* HfO₂ (space group Pca2₁, No. 29), H interstitial defect, charge 0, spin 1/2, about C1 symmetry, nucleus: Hf with 7 O at 2.04 to 2.32 Å and 1 H at 2.30 Å, 2.3 Å from the atom with the most spin: DD-PBE0 on HSE06 geometries (remark: hardly checked against measurements for such a metal; this charge is never the stable one; the electron may be partly the host's own; the orbital term is left out, and may be large; the isotropic part lacks core polarization) A_iso(¹⁷⁷Hf) -8.32 MHz, axial part (A∥ − A_iso)/2 of the ¹⁷⁷Hf hyperfine tensor 2.58 MHz
* HfZrO₄ (space group Pc, No. 7), Zr vacancy, polar orthorhombic phase, Hf and Zr in alternate (001) planes, charge -3, spin 1/2, about C1 symmetry, nucleus: Hf with 7 O at 2.01 to 2.31 Å, 4.17 Å from the atom with the most spin: HSE06 (remark: this charge is never the stable one; the isotropic part lacks core polarization) A_iso(¹⁷⁷Hf) 17.7 MHz, axial part (A∥ − A_iso)/2 of the ¹⁷⁷Hf hyperfine tensor 3.05 MHz
* hafnon (HfSiO₄), Si on the Hf site, charge +2, spin 1, about C1 symmetry, nucleus: Hf with 8 O at 2.05 to 2.56 Å, 4.07 Å from the atom with the most spin: r2SCAN on HSE06 geometries (remark: a lower, rearranged state exists; the isotropic part lacks core polarization) A_iso(¹⁷⁷Hf) -7.51 MHz, axial part (A∥ − A_iso)/2 of the ¹⁷⁷Hf hyperfine tensor 0.23 MHz